Computed values

According to GGA-PBEsol, Ba2PdGe (#38) has a volume of 30.9 Å³/atom.